Relaxed structures from a DFT study of W on Hf's site in HfO2 (Pca21)

They can include metastable forms and reference structures, such as a clean host or a free molecule. Learned potentials proposed many of the starting structures, and made any amorphous part.

A periodic cell (Hf47O96W, charge +1, net moment 1 μB), relaxed in HSE06:
144
Lattice="-5.2461 -10.0602 5.0588 -5.2461 5.0301 -10.1176 5.2461 -5.0301 -10.1176" pbc="T T T"
Hf -0.163 -1.172 -17.706
O -1.408 0.182 -16.453
O -1.404 -4.84 -16.438
O -0.701 -2.169 -15.901
Hf -2.448 -6.191 -15.167
Hf 0.174 -3.853 -15.168
Hf -2.45 -1.177 -15.175
O -3.845 -5.238 -13.901
O -1.221 -4.853 -13.915
O -3.837 -0.193 -13.911
O -1.212 0.183 -13.917
O -4.591 -7.95 -13.487
O -1.936 -7.206 -13.367
O -4.539 -2.865 -13.369
O 0.716 -2.858 -13.362
O -1.912 -2.177 -13.368
Hf -2.793 1.169 -12.651
Hf -2.772 -8.906 -12.648
Hf -5.423 -6.199 -12.64
Hf -0.167 -6.203 -12.639
Hf -2.795 -3.856 -12.638
Hf 2.46 -3.848 -12.637
Hf -0.171 -1.176 -12.64
O -4.023 -10.247 -11.395
O -1.409 -9.871 -11.381
O -4.035 -5.215 -11.38
O 1.236 -5.221 -11.383
O -1.403 -4.843 -11.382
O -4.028 -0.18 -11.38
O -1.41 0.192 -11.38
O 3.891 -4.782 -11.338
O -3.353 -7.869 -10.898
O -5.955 -7.213 -10.852
O -3.344 2.205 -10.866
O -0.708 -7.201 -10.841
O -3.328 -2.857 -10.838
O 1.917 -2.858 -10.833
O -5.952 -2.167 -10.829
O -0.704 -2.17 -10.833
Hf -2.446 -11.24 -10.109
Hf -5.072 -8.892 -10.115
Hf 0.177 -8.876 -10.108
Hf -2.454 -6.206 -10.117
Hf 2.809 -6.19 -10.115
Hf -5.071 -3.853 -10.11
Hf 0.173 -3.858 -10.109
Hf -2.45 -1.174 -10.11
Hf -5.075 1.175 -10.116
O -3.828 -10.246 -8.856
O -3.835 -5.218 -8.85
O 1.434 -5.206 -8.851
O -6.462 -4.837 -8.851
O -1.209 -4.848 -8.852
O 4.092 -4.778 -8.874
O -3.839 -0.184 -8.853
O -6.462 0.198 -8.851
O -1.202 -9.874 -8.849
O -1.214 0.189 -8.845
O -1.903 -12.23 -8.301
O -4.525 -7.891 -8.318
O 0.717 -7.887 -8.304
O -7.151 -7.208 -8.315
O -1.913 -7.215 -8.322
O 3.333 -7.168 -8.306
O -4.542 -2.859 -8.303
O 0.704 -2.857 -8.305
O -7.172 -2.16 -8.294
O -1.919 -2.17 -8.301
O -4.531 2.176 -8.314
Hf -0.151 -11.232 -7.6
Hf -2.784 -8.896 -7.575
Hf 2.461 -8.875 -7.584
Hf -5.414 -6.21 -7.586
Hf -0.171 -6.206 -7.583
Hf -8.03 -3.852 -7.591
Hf -2.795 -3.857 -7.579
Hf 2.452 -3.844 -7.572
Hf -5.417 -1.17 -7.584
Hf -0.176 -1.177 -7.572
Hf -2.793 1.168 -7.578
O -4.031 -10.254 -6.32
O 1.223 -10.266 -6.317
O -1.399 -9.942 -6.314
O -4.041 -5.219 -6.319
O 1.212 -5.223 -6.322
O -9.347 -5.122 -6.285
O -6.682 -4.862 -6.322
O -1.414 -4.853 -6.32
O -4.034 -0.191 -6.32
O -1.41 0.188 -6.311
O -0.682 -12.35 -5.764
O -3.323 -7.902 -5.776
O 1.921 -7.901 -5.774
O -5.946 -7.205 -5.773
O -0.715 -7.223 -5.791
O -3.338 -2.859 -5.77
O 1.914 -2.863 -5.771
O -5.988 -2.191 -5.789
O -0.713 -2.175 -5.77
O -3.326 2.169 -5.775
O -8.633 -2.893 -5.728
W 0.204 -13.91 -5.052
Hf -5.074 -8.895 -5.053
Hf 0.174 -8.891 -5.051
Hf -5.076 -3.858 -5.052
Hf 0.166 -3.863 -5.053
Hf -2.469 -11.247 -5.034
Hf -7.681 -6.223 -5.039
Hf -2.455 -6.209 -5.05
Hf -2.456 -1.173 -5.047
O -3.835 -10.253 -3.791
O -1.209 -9.878 -3.791
O -9.104 -5.209 -3.823
O -3.838 -5.221 -3.788
O -6.458 -4.846 -3.788
O -1.216 -4.844 -3.79
O -3.838 -0.183 -3.79
O -1.212 0.186 -3.776
O 0.704 -2.86 -3.251
O -1.926 -12.212 -3.227
O -4.538 -7.895 -3.244
O -7.164 -7.195 -3.245
O -1.913 -7.204 -3.245
O -4.544 -2.86 -3.249
O -1.92 -2.158 -3.228
Hf -2.792 -8.885 -2.519
Hf -5.403 -6.208 -2.518
Hf -0.167 -6.204 -2.522
Hf -2.793 -3.856 -2.52
Hf -0.175 -1.184 -2.521
O -1.399 -9.883 -1.27
O -4.028 -5.212 -1.257
O -1.406 -4.838 -1.262
O -4.03 -10.252 -1.249
O -3.324 -7.894 -0.714
O -5.944 -7.201 -0.714
O -3.322 -2.85 -0.71
O -0.705 -2.159 -0.719
Hf -2.45 -11.239 0.006
Hf -5.074 -8.888 0.013
Hf -2.452 -6.201 0.005
O -3.827 -10.261 1.299
O -3.837 -5.218 1.273
O -4.526 -7.887 1.805

A periodic cell (Hf47O96W, charge +1, net moment 1 μB), relaxed in HSE06:
144
Lattice="-5.2461 -10.0602 5.0588 -5.2461 5.0301 -10.1176 5.2461 -5.0301 -10.1176" pbc="T T T"
Hf -0.175 -1.174 -17.698
O -1.414 -4.846 -16.437
O -1.419 0.185 -16.435
O -0.72 -2.177 -15.895
Hf -2.449 -6.21 -15.166
Hf 0.166 -3.858 -15.166
Hf -2.452 -1.175 -15.166
O -3.845 -5.207 -13.913
O -1.216 -4.844 -13.901
O -3.836 -0.184 -13.905
O -1.21 0.187 -13.905
O -4.535 -7.885 -13.365
O -1.913 -7.203 -13.36
O -4.561 -2.853 -13.366
O 0.704 -2.856 -13.366
O -1.92 -2.167 -13.36
Hf -2.791 -8.887 -12.635
Hf -5.418 -6.205 -12.638
Hf -0.168 -6.21 -12.638
Hf -2.795 -3.854 -12.634
Hf 2.449 -3.855 -12.643
Hf -0.165 -1.167 -12.633
Hf -2.783 1.179 -12.633
O -4.038 -10.248 -11.376
O -1.411 -9.876 -11.375
O -4.036 -5.216 -11.376
O 1.216 -5.212 -11.378
O -1.409 -4.839 -11.369
O 3.842 -4.835 -11.382
O -4.037 -0.187 -11.382
O -1.411 0.19 -11.376
O -5.977 -2.19 -10.895
O -3.327 -7.889 -10.83
O -5.95 -7.201 -10.836
O -0.704 -7.196 -10.832
O -3.337 -2.856 -10.834
O 1.91 -2.841 -10.845
O -0.701 -2.161 -10.832
O -3.326 2.171 -10.831
Hf -2.458 -11.238 -10.109
Hf -5.077 -8.887 -10.109
Hf 0.167 -8.888 -10.118
Hf -2.453 -6.205 -10.106
Hf 2.796 -6.202 -10.114
Hf -5.084 -3.856 -10.117
Hf 0.172 -3.852 -10.111
Hf -2.455 -1.174 -10.112
Hf -5.075 1.182 -10.108
O -6.456 -4.848 -8.851
O -3.839 -0.19 -8.85
O -6.462 0.185 -8.857
O -1.214 0.19 -8.856
O -3.833 -10.249 -8.844
O -1.22 -9.868 -8.846
O -3.837 -5.215 -8.839
O 1.406 -5.223 -8.848
O -1.207 -4.829 -8.82
O 4.032 -4.839 -8.85
O -1.914 -12.228 -8.299
O -4.528 -7.891 -8.301
O 0.695 -7.897 -8.295
O -7.153 -7.201 -8.302
O -1.907 -7.201 -8.311
O 3.325 -7.202 -8.308
O -4.541 -2.865 -8.303
O 0.713 -2.856 -8.31
O -7.153 -2.178 -8.326
O -1.918 -2.171 -8.311
O -4.543 2.17 -8.303
Hf -0.167 -11.238 -7.584
Hf -2.778 -8.888 -7.6
Hf 2.45 -8.888 -7.584
Hf -5.407 -6.212 -7.579
Hf -0.162 -6.207 -7.591
Hf -8.032 -3.858 -7.583
Hf 2.452 -3.853 -7.582
Hf -2.802 -3.848 -7.583
Hf -5.418 -1.173 -7.579
Hf -0.171 -1.175 -7.589
Hf -2.799 1.173 -7.578
O -4.026 -10.181 -6.314
O 1.217 -10.248 -6.321
O -1.405 -9.849 -6.314
O -3.977 -5.276 -6.281
O -9.267 -5.218 -6.322
O 1.186 -5.199 -6.32
O -1.479 -4.934 -6.285
O -6.627 -4.839 -6.323
O -4.034 -0.191 -6.318
O -1.407 0.179 -6.323
O -0.701 -12.218 -5.77
O 1.879 -7.869 -5.787
O -3.308 -7.768 -5.763
O -5.954 -7.204 -5.777
O -8.57 -2.861 -5.781
O -3.332 -2.868 -5.783
O 1.919 -2.856 -5.771
O -5.948 -2.179 -5.772
O -0.721 -2.2 -5.804
O -3.333 2.167 -5.773
O -0.765 -7.164 -5.727
Hf 0.176 -13.913 -5.051
Hf -2.448 -11.23 -5.051
Hf -7.694 -6.2 -5.05
W -2.42 -6.208 -5.052
Hf -5.062 -3.867 -5.055
Hf -2.456 -1.173 -5.056
Hf -5.094 -8.875 -5.036
Hf 0.172 -8.899 -5.049
Hf 0.186 -3.837 -5.038
O -3.833 -10.243 -3.793
O -1.223 -9.853 -3.782
O -3.778 -5.281 -3.815
O -9.076 -5.214 -3.79
O -6.435 -4.855 -3.789
O -1.237 -4.85 -3.822
O -3.841 -0.198 -3.789
O -1.216 0.186 -3.797
O -1.97 -7.14 -3.368
O -1.911 -2.174 -3.254
O -1.917 -12.225 -3.249
O -4.551 -7.91 -3.229
O -7.164 -7.206 -3.247
O -4.539 -2.89 -3.247
O 0.705 -2.862 -3.247
Hf -2.803 -8.892 -2.525
Hf -5.418 -6.22 -2.513
Hf -0.152 -6.183 -2.531
Hf -2.79 -3.855 -2.528
Hf -0.17 -1.164 -2.52
O -4.027 -10.244 -1.272
O -1.415 -9.873 -1.262
O -4.034 -5.212 -1.276
O -1.404 -4.844 -1.278
O -3.334 -7.878 -0.74
O -5.957 -7.202 -0.712
O -3.33 -2.859 -0.719
O -0.706 -2.166 -0.72
Hf -2.446 -11.231 0.009
Hf -5.075 -8.887 0.004
Hf -2.453 -6.199 0
O -3.836 -10.248 1.264
O -3.839 -5.217 1.26
O -4.532 -7.888 1.807

A periodic cell (Hf47O96W, net moment 2 μB), relaxed in HSE06:
144
Lattice="-5.2461 -10.0602 5.0588 -5.2461 5.0301 -10.1176 5.2461 -5.0301 -10.1176" pbc="T T T"
Hf -0.184 -1.183 -17.69
O -1.409 -4.847 -16.43
O -1.411 0.172 -16.407
O -0.738 -2.177 -15.906
Hf -2.452 -6.206 -15.163
Hf 0.161 -3.854 -15.168
W -2.413 -1.147 -15.138
O -3.831 -5.218 -13.899
O -1.212 -4.844 -13.902
O -3.84 -0.222 -13.919
O -1.245 0.193 -13.915
O -4.538 -7.889 -13.359
O -1.916 -7.202 -13.358
O 0.702 -2.856 -13.362
O -1.916 -2.168 -13.446
O -4.55 -2.877 -13.329
Hf -2.795 -8.89 -12.638
Hf -5.416 -6.2 -12.64
Hf -0.169 -6.206 -12.637
Hf -2.792 -3.856 -12.643
Hf 2.453 -3.853 -12.638
Hf -0.166 -1.166 -12.646
Hf -2.802 1.169 -12.646
O -4.036 -10.246 -11.378
O -1.409 -9.872 -11.375
O -4.026 -5.218 -11.377
O 1.213 -5.214 -11.378
O -1.409 -4.843 -11.378
O 3.84 -4.838 -11.374
O -4.034 -0.184 -11.382
O -1.409 0.187 -11.385
O -0.717 -2.18 -10.865
O -3.328 -7.892 -10.826
O -5.951 -7.202 -10.834
O -0.703 -7.2 -10.828
O -3.324 -2.855 -10.84
O 1.916 -2.857 -10.83
O -5.952 -2.166 -10.823
O -3.328 2.168 -10.832
Hf -2.452 -11.234 -10.108
Hf -5.071 -8.882 -10.109
Hf 0.175 -8.886 -10.103
Hf -2.448 -6.204 -10.107
Hf 2.795 -6.204 -10.114
Hf -5.073 -3.855 -10.112
Hf 0.17 -3.856 -10.111
Hf -2.452 -1.17 -10.11
Hf -5.079 1.175 -10.107
O -3.845 -10.249 -8.848
O -1.215 -9.871 -8.846
O -3.836 -5.22 -8.848
O 1.41 -5.218 -8.848
O -6.459 -4.841 -8.849
O -1.21 -4.845 -8.848
O 4.03 -4.838 -8.833
O -3.834 -0.188 -8.849
O -6.455 0.186 -8.841
O -1.211 0.184 -8.85
O -1.917 -12.225 -8.299
O -4.548 -7.897 -8.297
O 0.708 -7.887 -8.297
O -7.166 -7.198 -8.299
O -1.916 -7.199 -8.295
O 3.337 -7.21 -8.333
O -4.534 -2.86 -8.305
O 0.708 -2.864 -8.301
O -7.162 -2.171 -8.296
O -1.91 -2.175 -8.311
O -4.539 2.17 -8.301
Hf -0.166 -11.225 -7.571
Hf -2.791 -8.885 -7.575
Hf 2.458 -8.862 -7.553
Hf -5.418 -6.203 -7.578
Hf -0.158 -6.203 -7.573
Hf -8.041 -3.857 -7.579
Hf -2.789 -3.858 -7.581
Hf 2.454 -3.866 -7.572
Hf -5.416 -1.175 -7.578
Hf -0.167 -1.177 -7.574
Hf -2.795 1.174 -7.578
O -4.035 -10.25 -6.32
O 1.216 -10.224 -6.305
O -1.409 -9.869 -6.317
O -9.278 -5.217 -6.319
O -4.025 -5.219 -6.319
O 1.25 -5.239 -6.31
O -6.654 -4.842 -6.319
O -1.393 -4.837 -6.32
O -4.034 -0.185 -6.318
O -1.41 0.187 -6.318
O -0.701 -12.227 -5.769
O -3.328 -7.891 -5.769
O -5.949 -7.197 -5.769
O -0.71 -7.193 -5.768
O -8.577 -2.857 -5.773
O -3.326 -2.861 -5.775
O 1.916 -2.858 -5.775
O -5.95 -2.172 -5.769
O -0.703 -2.173 -5.769
O -3.342 2.177 -5.774
O 1.917 -7.848 -5.745
Hf -2.45 -6.2 -5.051
Hf 0.184 -3.871 -5.055
Hf 0.171 -13.918 -5.046
Hf -2.447 -11.233 -5.046
Hf -5.075 -8.885 -5.048
Hf 0.182 -8.863 -5.038
Hf -7.701 -6.206 -5.05
Hf -5.074 -3.858 -5.05
Hf -2.451 -1.175 -5.048
O -3.836 -10.249 -3.788
O -1.213 -9.87 -3.788
O -9.084 -5.219 -3.79
O -3.838 -5.22 -3.786
O -6.46 -4.842 -3.788
O -1.215 -4.839 -3.788
O -3.838 -0.184 -3.79
O -1.214 0.19 -3.787
O -1.916 -12.232 -3.239
O -4.541 -7.892 -3.24
O -7.163 -7.201 -3.242
O -1.919 -7.199 -3.244
O -4.538 -2.86 -3.246
O 0.705 -2.873 -3.247
O -1.919 -2.166 -3.239
Hf -2.793 -8.886 -2.519
Hf -5.417 -6.203 -2.519
Hf -0.173 -6.206 -2.519
Hf -2.793 -3.857 -2.52
Hf -0.169 -1.176 -2.523
O -4.03 -10.246 -1.258
O -1.406 -9.871 -1.258
O -4.033 -5.218 -1.253
O -1.411 -4.841 -1.256
O -3.328 -7.888 -0.71
O -5.957 -7.202 -0.713
O -3.332 -2.856 -0.719
O -0.703 -2.168 -0.721
Hf -2.451 -11.234 0.009
Hf -5.074 -8.884 0.011
Hf -2.453 -6.199 0.019
O -3.838 -10.25 1.27
O -3.831 -5.208 1.284
O -4.54 -7.885 1.816

A periodic cell (Hf47O96W, charge -1, net moment 3 μB), relaxed in HSE06:
144
Lattice="-5.2461 -10.0602 5.0588 -5.2461 5.0301 -10.1176 5.2461 -5.0301 -10.1176" pbc="T T T"
Hf -0.177 -1.154 -17.72
O -1.4 0.2 -16.451
O -1.4 -4.826 -16.444
O -0.705 -2.158 -15.887
Hf -2.446 -6.175 -15.177
Hf 0.174 -3.846 -15.176
Hf -2.449 -1.164 -15.176
W -4.852 -8.808 -14.98
O -3.851 -5.231 -13.903
O -1.221 -4.828 -13.908
O -3.84 -0.189 -13.911
O -1.217 0.198 -13.92
O -1.94 -7.195 -13.369
O -4.549 -2.866 -13.358
O 0.687 -2.856 -13.373
O -1.932 -2.159 -13.358
O -4.583 -7.907 -13.138
Hf -0.171 -1.166 -12.652
Hf -2.782 -8.886 -12.612
Hf -5.439 -6.17 -12.609
Hf -0.184 -6.204 -12.642
Hf -2.801 -3.852 -12.639
Hf 2.443 -3.873 -12.643
Hf -2.805 1.183 -12.643
O 3.689 -4.993 -11.495
O -4.024 -10.262 -11.364
O -1.401 -9.876 -11.372
O -4.038 -5.211 -11.365
O 1.142 -5.206 -11.377
O -1.437 -4.844 -11.377
O -4.032 -0.188 -11.384
O -1.406 0.195 -11.392
O -3.3 -7.911 -10.774
O -5.946 -7.168 -10.774
O -0.714 -7.209 -10.836
O -3.332 -2.855 -10.832
O 1.916 -2.874 -10.83
O -5.947 -2.165 -10.831
O -0.708 -2.164 -10.845
O -3.318 2.16 -10.82
Hf -2.449 -11.238 -10.102
Hf -5.068 -8.88 -10.118
Hf 0.173 -8.895 -10.106
Hf -2.452 -6.205 -10.098
Hf 2.791 -6.194 -10.121
Hf 0.158 -3.85 -10.113
Hf -5.081 -3.849 -10.1
Hf -2.452 -1.166 -10.123
Hf -5.077 1.173 -10.109
O 1.408 -5.217 -8.853
O 4.049 -4.823 -8.89
O -3.834 -0.196 -8.852
O -6.459 0.191 -8.852
O -1.216 0.19 -8.868
O -3.839 -10.248 -8.849
O -1.208 -9.883 -8.839
O -3.837 -5.216 -8.842
O -6.465 -4.839 -8.848
O -1.213 -4.845 -8.848
O -1.921 -12.236 -8.296
O -4.544 -7.896 -8.286
O 0.709 -7.882 -8.307
O -7.176 -7.184 -8.28
O -1.914 -7.196 -8.287
O 3.332 -7.189 -8.293
O -4.538 -2.86 -8.298
O 0.71 -2.863 -8.307
O -7.152 -2.173 -8.31
O -1.913 -2.174 -8.322
O -4.548 2.161 -8.294
Hf -2.788 -8.896 -7.581
Hf 2.453 -8.877 -7.587
Hf -5.417 -6.202 -7.582
Hf -0.163 -6.197 -7.579
Hf -8.062 -3.862 -7.588
Hf -2.79 -3.853 -7.579
Hf 2.471 -3.859 -7.605
Hf -5.415 -1.17 -7.584
Hf -0.166 -1.172 -7.603
Hf -2.795 1.18 -7.59
Hf -0.167 -11.275 -7.545
O -4.027 -10.254 -6.331
O 1.222 -10.226 -6.323
O -1.405 -9.876 -6.314
O -9.265 -5.222 -6.329
O -4.028 -5.219 -6.319
O 1.222 -5.212 -6.323
O -6.645 -4.825 -6.323
O -1.405 -4.839 -6.321
O -4.026 -0.184 -6.327
O -1.404 0.186 -6.347
O -0.676 -12.238 -5.755
O -3.321 -7.894 -5.771
O 1.918 -7.884 -5.768
O -5.948 -7.19 -5.771
O -0.7 -7.196 -5.772
O -3.327 -2.86 -5.782
O 1.929 -2.866 -5.768
O -8.532 -2.806 -5.83
O -0.701 -2.17 -5.8
O -5.932 -2.145 -5.764
O -3.32 2.162 -5.768
Hf -2.419 -11.271 -5.054
Hf -5.069 -8.892 -5.067
Hf 0.166 -8.887 -5.055
Hf -7.701 -6.192 -5.069
Hf -2.45 -6.2 -5.055
Hf -5.078 -3.849 -5.056
Hf -2.444 -1.17 -5.062
Hf 0.175 -3.842 -5.048
O -3.842 -10.252 -3.809
O -1.223 -9.855 -3.791
O -3.836 -5.214 -3.794
O -6.461 -4.838 -3.795
O -1.21 -4.85 -3.797
O -3.845 -0.2 -3.796
O -1.213 0.195 -3.831
O -9.073 -5.258 -3.749
O -4.543 -7.892 -3.255
O -7.165 -7.197 -3.25
O -1.91 -2.196 -3.292
O -1.936 -12.196 -3.208
O -1.921 -7.197 -3.247
O -4.552 -2.862 -3.243
O 0.7 -2.856 -3.24
Hf -2.799 -8.891 -2.542
Hf -5.419 -6.205 -2.531
Hf -0.174 -6.202 -2.526
Hf -2.792 -3.849 -2.526
Hf -0.189 -1.141 -2.497
O -4.029 -10.253 -1.278
O -1.417 -9.858 -1.255
O -4.037 -5.223 -1.263
O -1.416 -4.851 -1.267
O -3.326 -7.889 -0.737
O -5.957 -7.204 -0.731
O -3.336 -2.859 -0.729
O -0.704 -2.197 -0.713
Hf -2.461 -11.234 0.013
Hf -5.075 -8.89 -0.016
Hf -2.459 -6.208 0.008
O -3.851 -10.245 1.254
O -3.825 -5.207 1.266
O -4.528 -7.877 1.765

A periodic cell (Hf47O96W, charge -2, net moment 2 μB), relaxed in HSE06:
144
Lattice="-5.2461 -10.0602 5.0588 -5.2461 5.0301 -10.1176 5.2461 -5.0301 -10.1176" pbc="T T T"
Hf -0.191 -1.152 -17.719
O -1.43 -4.877 -16.424
O -1.399 0.194 -16.446
O -0.717 -2.175 -15.876
Hf 0.15 -3.863 -15.169
Hf -2.448 -1.162 -15.164
Hf -2.493 -6.302 -15.099
W -4.639 -8.732 -14.919
O -3.878 -5.255 -13.878
O -1.232 -4.824 -13.894
O -3.841 -0.187 -13.903
O -1.212 0.203 -13.919
O 0.678 -2.86 -13.364
O -4.544 -2.869 -13.348
O -1.939 -2.154 -13.339
O -1.939 -7.127 -13.24
O -4.706 -7.984 -12.968
Hf -2.838 -8.87 -12.676
Hf -0.171 -1.163 -12.652
Hf -5.454 -6.171 -12.589
Hf -0.171 -6.195 -12.618
Hf -2.798 -3.866 -12.637
Hf 2.44 -3.867 -12.645
Hf -2.812 1.192 -12.634
O 3.675 -5.007 -11.516
O -4.015 -10.282 -11.357
O -1.392 -9.875 -11.386
O -4.039 -5.209 -11.354
O 1.145 -5.192 -11.362
O -1.431 -4.829 -11.358
O -4.035 -0.182 -11.375
O -1.413 0.201 -11.391
O -0.683 -7.189 -10.783
O -3.329 -2.855 -10.824
O 1.922 -2.871 -10.825
O -5.942 -2.169 -10.847
O -0.701 -2.153 -10.832
O -3.329 2.18 -10.819
O -3.292 -7.914 -10.738
O -5.95 -7.151 -10.727
Hf -2.438 -11.227 -10.107
Hf -5.049 -8.878 -10.131
Hf 0.17 -8.904 -10.094
Hf -2.442 -6.217 -10.093
Hf 2.805 -6.183 -10.114
Hf -5.078 -3.844 -10.097
Hf 0.156 -3.846 -10.105
Hf -2.455 -1.162 -10.12
Hf -5.077 1.175 -10.095
O -6.462 -4.854 -8.868
O 4.072 -4.811 -8.899
O -1.219 0.187 -8.871
O -3.833 -10.253 -8.847
O -1.187 -9.904 -8.83
O -3.832 -5.217 -8.838
O 1.417 -5.217 -8.848
O -1.207 -4.846 -8.834
O -3.836 -0.205 -8.841
O -6.456 0.18 -8.843
O -7.125 -2.203 -8.367
O -1.909 -12.235 -8.265
O -4.549 -7.906 -8.272
O 0.711 -7.888 -8.295
O -7.192 -7.175 -8.266
O -1.916 -7.198 -8.268
O 3.329 -7.197 -8.29
O -4.541 -2.866 -8.282
O 0.71 -2.87 -8.3
O -1.915 -2.183 -8.325
O -4.567 2.133 -8.266
Hf -8.069 -3.876 -7.66
Hf -2.779 -8.911 -7.579
Hf 2.455 -8.891 -7.554
Hf -5.42 -6.211 -7.589
Hf -0.156 -6.205 -7.577
Hf -2.79 -3.86 -7.578
Hf 2.49 -3.866 -7.612
Hf -5.441 -1.175 -7.564
Hf -0.171 -1.179 -7.614
Hf -2.807 1.19 -7.581
Hf -0.117 -11.328 -7.495
O -1.418 0.167 -6.359
O -4.036 -10.248 -6.333
O 1.191 -10.173 -6.305
O -1.416 -9.89 -6.309
O -9.27 -5.161 -6.327
O -4.028 -5.232 -6.319
O 1.223 -5.212 -6.32
O -6.655 -4.802 -6.347
O -1.407 -4.84 -6.314
O -4.045 -0.199 -6.314
O -8.662 -2.653 -6.13
O -3.318 -7.899 -5.764
O 1.914 -7.868 -5.75
O -5.952 -7.178 -5.774
O -0.702 -7.194 -5.768
O -3.335 -2.865 -5.779
O 1.932 -2.88 -5.761
O -0.705 -2.176 -5.803
O -0.641 -12.229 -5.679
O -5.976 -2.184 -5.725
O -3.32 2.149 -5.746
Hf -5.077 -8.884 -5.071
Hf -7.709 -6.152 -5.073
Hf -2.45 -6.204 -5.053
Hf -5.075 -3.871 -5.056
Hf -2.451 -1.173 -5.059
Hf -2.414 -11.273 -5.047
Hf 0.158 -8.885 -5.045
Hf 0.173 -3.843 -5.047
O -3.852 -10.253 -3.82
O -1.236 -9.848 -3.787
O -3.833 -5.215 -3.789
O -6.455 -4.854 -3.809
O -1.211 -4.851 -3.794
O -3.849 -0.205 -3.788
O -1.219 0.19 -3.845
O -9.121 -5.346 -3.742
O -4.545 -7.892 -3.26
O -7.169 -7.206 -3.26
O -1.911 -2.199 -3.293
O -1.966 -12.172 -3.181
O -1.917 -7.197 -3.25
O -4.561 -2.867 -3.237
O 0.69 -2.857 -3.236
Hf -2.803 -8.894 -2.555
Hf -5.432 -6.2 -2.53
Hf -0.172 -6.202 -2.525
Hf -2.797 -3.845 -2.518
Hf -0.195 -1.131 -2.489
O -4.029 -10.266 -1.295
O -1.422 -9.859 -1.26
O -4.035 -5.23 -1.256
O -1.414 -4.849 -1.262
O -3.325 -7.897 -0.759
O -5.976 -7.223 -0.76
O -3.328 -2.855 -0.729
O -0.697 -2.194 -0.708
Hf -5.09 -8.903 -0.053
Hf -2.465 -11.246 0.004
Hf -2.46 -6.213 0
O -3.868 -10.271 1.238
O -3.805 -5.218 1.284
O -4.545 -7.886 1.667
